[r²SCAN with spin–orbit coupling] triclinic K2H7P3O9 in P-1, #2, n-type conduction: thermopower at 900 K for a doping level of 1e+18 cm⁻³ = -745 μV/K, thermopower at 900 K for a doping level of 1e+19 cm⁻³ = -547 μV/K, thermopower at 900 K for a doping level of 1e+20 cm⁻³ = -348 μV/K, thermopower at 900 K for a doping level of 1e+21 cm⁻³ = -147 μV/K
[r²SCAN with spin–orbit coupling] ScV3O9 in C2/c, electrons: thermopower at 900 K for a doping level of 1e+18 cm⁻³ = -738 μV/K, thermopower at 900 K for a doping level of 1e+19 cm⁻³ = -540 μV/K, thermopower at 900 K for a doping level of 1e+20 cm⁻³ = -343 μV/K, thermopower at 900 K for a doping level of 1e+21 cm⁻³ = -159 μV/K
[HSE06 with spin–orbit coupling] monoclinic SrF4 in C2/m, #12, n-type conduction (remark: The electrons are so heavy that they may hop rather than move in bands, which the calculation assumes): thermopower at 900 K for a doping level of 1e+18 cm⁻³ = -900 μV/K, thermopower at 900 K for a doping level of 1e+19 cm⁻³ = -702 μV/K, thermopower at 900 K for a doping level of 1e+20 cm⁻³ = -503 μV/K, thermopower at 900 K for a doping level of 1e+21 cm⁻³ = -302 μV/K
[r²SCAN with spin–orbit coupling] orthorhombic La4N2S3 in Pnnm, #58, free holes: thermopower at 900 K for a doping level of 1e+18 cm⁻³ = 688 μV/K, thermopower at 900 K for a doping level of 1e+19 cm⁻³ = 493 μV/K, thermopower at 900 K for a doping level of 1e+20 cm⁻³ = 296 μV/K, thermopower at 900 K for a doping level of 1e+21 cm⁻³ = 120 μV/K
[r²SCAN with spin–orbit coupling] monoclinic TlBS3 in P2_1/c, #14, n-type conduction: thermopower at 900 K for a doping level of 1e+18 cm⁻³ = -692 μV/K, thermopower at 900 K for a doping level of 1e+19 cm⁻³ = -494 μV/K, thermopower at 900 K for a doping level of 1e+20 cm⁻³ = -299 μV/K, thermopower at 900 K for a doping level of 1e+21 cm⁻³ = -124 μV/K
[HSE06 with spin–orbit coupling] trigonal BaCu2SnS4 in P3_121, #152, free holes: thermopower at 900 K for a doping level of 1e+18 cm⁻³ = 681 μV/K, thermopower at 900 K for a doping level of 1e+19 cm⁻³ = 483 μV/K, thermopower at 900 K for a doping level of 1e+20 cm⁻³ = 289 μV/K, thermopower at 900 K for a doping level of 1e+21 cm⁻³ = 123 μV/K
[HSE06 with spin–orbit coupling] orthorhombic SiOF2 in Pnna, #52, free holes (remark: The holes are so heavy that they may hop rather than move in bands, which the calculation assumes): thermopower at 900 K for a doping level of 1e+18 cm⁻³ = 878 μV/K, thermopower at 900 K for a doping level of 1e+19 cm⁻³ = 680 μV/K, thermopower at 900 K for a doping level of 1e+20 cm⁻³ = 481 μV/K, thermopower at 900 K for a doping level of 1e+21 cm⁻³ = 282 μV/K
[r²SCAN with spin–orbit coupling] tetragonal Cs3Mg2Cl7 in I4/mmm, #139, free holes (remark: The holes are so heavy that they may hop rather than move in bands, which the calculation assumes): thermopower at 900 K for a doping level of 1e+18 cm⁻³ = 849 μV/K, thermopower at 900 K for a doping level of 1e+19 cm⁻³ = 651 μV/K, thermopower at 900 K for a doping level of 1e+20 cm⁻³ = 452 μV/K, thermopower at 900 K for a doping level of 1e+21 cm⁻³ = 253 μV/K
[HSE06 with spin–orbit coupling] defect chalcopyrite MgGa2Se4, free holes: thermopower at 900 K for a doping level of 1e+18 cm⁻³ = 727 μV/K, thermopower at 900 K for a doping level of 1e+19 cm⁻³ = 529 μV/K, thermopower at 900 K for a doping level of 1e+20 cm⁻³ = 333 μV/K, thermopower at 900 K for a doping level of 1e+21 cm⁻³ = 155 μV/K
[r²SCAN with spin–orbit coupling] y-Y2Si2O7, n-type conduction: thermopower at 900 K for a doping level of 1e+18 cm⁻³ = -551 μV/K, thermopower at 900 K for a doping level of 1e+19 cm⁻³ = -354 μV/K, thermopower at 900 K for a doping level of 1e+20 cm⁻³ = -172 μV/K, thermopower at 900 K for a doping level of 1e+21 cm⁻³ = -70 μV/K
[HSE06 with spin–orbit coupling] Zn2MoO4(TeO3) in P21, electrons: thermopower at 900 K for a doping level of 1e+18 cm⁻³ = -788 μV/K, thermopower at 900 K for a doping level of 1e+19 cm⁻³ = -590 μV/K, thermopower at 900 K for a doping level of 1e+20 cm⁻³ = -392 μV/K, thermopower at 900 K for a doping level of 1e+21 cm⁻³ = -199 μV/K
[HSE06 with spin–orbit coupling] SrCa2BN3 in P4/mmm, holes: thermopower at 900 K for a doping level of 1e+18 cm⁻³ = 443 μV/K, thermopower at 900 K for a doping level of 1e+19 cm⁻³ = 483 μV/K, thermopower at 900 K for a doping level of 1e+20 cm⁻³ = 290 μV/K, thermopower at 900 K for a doping level of 1e+21 cm⁻³ = 107 μV/K
[HSE06 with spin–orbit coupling] orthorhombic Zn2SnGeN4 in Pmn2_1, #31, free holes: thermopower at 900 K for a doping level of 1e+18 cm⁻³ = 718 μV/K, thermopower at 900 K for a doping level of 1e+19 cm⁻³ = 520 μV/K, thermopower at 900 K for a doping level of 1e+20 cm⁻³ = 328 μV/K, thermopower at 900 K for a doping level of 1e+21 cm⁻³ = 173 μV/K
[HSE06 with spin–orbit coupling] monoclinic Na2UTe2O10 in C2/m, #12, free holes (remark: The holes are so heavy that they may hop rather than move in bands, which the calculation assumes): thermopower at 900 K for a doping level of 1e+18 cm⁻³ = 881 μV/K, thermopower at 900 K for a doping level of 1e+19 cm⁻³ = 683 μV/K, thermopower at 900 K for a doping level of 1e+20 cm⁻³ = 485 μV/K, thermopower at 900 K for a doping level of 1e+21 cm⁻³ = 286 μV/K
[HSE06 with spin–orbit coupling] rhombohedral ZrSnO3 in R-3, #148, free holes: thermopower at 900 K for a doping level of 1e+18 cm⁻³ = 564 μV/K, thermopower at 900 K for a doping level of 1e+19 cm⁻³ = 366 μV/K, thermopower at 900 K for a doping level of 1e+20 cm⁻³ = 181 μV/K, thermopower at 900 K for a doping level of 1e+21 cm⁻³ = 52 μV/K
[r²SCAN with spin–orbit coupling] CsNbF6 in R-3, holes (remark: The holes are so heavy that they may hop rather than move in bands, which the calculation assumes): thermopower at 900 K for a doping level of 1e+18 cm⁻³ = 953 μV/K, thermopower at 900 K for a doping level of 1e+19 cm⁻³ = 755 μV/K, thermopower at 900 K for a doping level of 1e+20 cm⁻³ = 556 μV/K, thermopower at 900 K for a doping level of 1e+21 cm⁻³ = 357 μV/K
[HSE06 with spin–orbit coupling] tetragonal In2GeTe in I-42d, #122, free holes: thermopower at 900 K for a doping level of 1e+18 cm⁻³ = -56 μV/K, thermopower at 900 K for a doping level of 1e+19 cm⁻³ = 366 μV/K, thermopower at 900 K for a doping level of 1e+20 cm⁻³ = 228 μV/K, thermopower at 900 K for a doping level of 1e+21 cm⁻³ = 95 μV/K
[r²SCAN with spin–orbit coupling] orthorhombic Hg3SeS2 in Cmc2_1, #36, n-type conduction (remark: The undoped crystal's own electrons and holes change the coefficient by 10 μV/K or more up to 10¹⁸ per cm³ at 300 K, up to 10¹⁹ at 600 K and up to 10¹⁹ at 900 K, and the second set's often at heavier doping and lower temperature too. Those values hang on the gap, and on giving electrons and holes the same relaxation time. r2SCAN can close a real gap. HSE06 gives these bands a gap of 0.23 eV): thermopower at 900 K for a doping level of 1e+18 cm⁻³ = -60 μV/K, thermopower at 900 K for a doping level of 1e+19 cm⁻³ = -74 μV/K
[r²SCAN with spin–orbit coupling] tetragonal NH4GaF4 in I4/mcm, #140, free holes (remark: The holes are so heavy that they may hop rather than move in bands, which the calculation assumes): thermopower at 900 K for a doping level of 1e+18 cm⁻³ = 909 μV/K, thermopower at 900 K for a doping level of 1e+19 cm⁻³ = 710 μV/K, thermopower at 900 K for a doping level of 1e+20 cm⁻³ = 512 μV/K, thermopower at 900 K for a doping level of 1e+21 cm⁻³ = 314 μV/K
[r²SCAN with spin–orbit coupling] HfSe2 in R-3m, holes (remark: The undoped crystal's own electrons and holes change the coefficient by 10 μV/K or more up to 10¹⁸ per cm³ at 600 K and up to 10¹⁹ at 900 K, and the second set's often at heavier doping and lower temperature too. Those values hang on the gap, and on giving electrons and holes the same relaxation time. r2SCAN usually makes a gap too narrow. HSE06 gives these bands a gap of 0.83 eV): thermopower at 900 K for a doping level of 1e+18 cm⁻³ = 3 μV/K, thermopower at 900 K for a doping level of 1e+19 cm⁻³ = 261 μV/K, thermopower at 900 K for a doping level of 1e+20 cm⁻³ = 221 μV/K, thermopower at 900 K for a doping level of 1e+21 cm⁻³ = 89 μV/K
[r²SCAN with spin–orbit coupling] trigonal BaCaCr2O8 in P-3m1, #164, n-type conduction: thermopower at 900 K for a doping level of 1e+18 cm⁻³ = -864 μV/K, thermopower at 900 K for a doping level of 1e+19 cm⁻³ = -666 μV/K, thermopower at 900 K for a doping level of 1e+20 cm⁻³ = -467 μV/K, thermopower at 900 K for a doping level of 1e+21 cm⁻³ = -269 μV/K
[r²SCAN with spin–orbit coupling] cubic KCdF3 in Pm-3m, #221, free holes: thermopower at 900 K for a doping level of 1e+18 cm⁻³ = 786 μV/K, thermopower at 900 K for a doping level of 1e+19 cm⁻³ = 588 μV/K, thermopower at 900 K for a doping level of 1e+20 cm⁻³ = 389 μV/K, thermopower at 900 K for a doping level of 1e+21 cm⁻³ = 191 μV/K
[r²SCAN with spin–orbit coupling] columbite TiO2, n-type conduction: thermopower at 900 K for a doping level of 1e+18 cm⁻³ = -915 μV/K, thermopower at 900 K for a doping level of 1e+19 cm⁻³ = -716 μV/K, thermopower at 900 K for a doping level of 1e+20 cm⁻³ = -518 μV/K, thermopower at 900 K for a doping level of 1e+21 cm⁻³ = -321 μV/K
[r²SCAN with spin–orbit coupling] VSbO5 in C2/c, holes: thermopower at 900 K for a doping level of 1e+18 cm⁻³ = 810 μV/K, thermopower at 900 K for a doping level of 1e+19 cm⁻³ = 611 μV/K, thermopower at 900 K for a doping level of 1e+20 cm⁻³ = 413 μV/K, thermopower at 900 K for a doping level of 1e+21 cm⁻³ = 213 μV/K